Simulation summary

## reaction Rh(cod)(Cp)* → Rh(cod)* + (Cp)* on Rh(111) precovered with 5.1 O per nm², 1.57 nm² cell, cod: 1,5-cyclooctadiene
r2SCAN+rVV10//rev-vdW-DF2 results
remark: the same calculation in rev-vdW-DF2 missed its lab check on clean surfaces' barriers; any barrier to entering the layer is left out; the saddle is mainly another motion than the bond's breaking; the slab's lower magnetic state isn't used
apparent activation energy relative to the gas-phase reactant: -1.36 eV

## surface reaction O2(ad) → 2 O(ad) on Ru(0001) with coadsorbed cyclopentadienyl at 1.9 nm⁻², supercell area of 1.59 nm²
RPBE//rev-vdW-DF2 results
remark: any barrier to entering the layer is left out; the saddle is mainly another motion than the bond's breaking
apparent activation energy relative to the gas-phase reactant: -1.38 eV

## reaction Mo(CH2CHCH2)Cp(CO)2* → Mo(CH2CHCH)Cp(CO)2* + H* on Mo(110) precovered with 11.4 H per nm², supercell area of 1.75 nm²
rev-vdW-DF2 results
remark: this method missed its lab check on clean surfaces' barriers
apparent activation energy relative to the gas-phase reactant: -2.98 eV
change in transition-state energy from the clean surface, with both energies relative to the gas: 1.41 eV

## the reaction W(CH3)6* → W(CH3)5* + CH3* on Si-terminated tetragonal WSi2(112)
RPBE//rev-vdW-DF2 results
apparent activation energy relative to the gas-phase reactant: 0.41 eV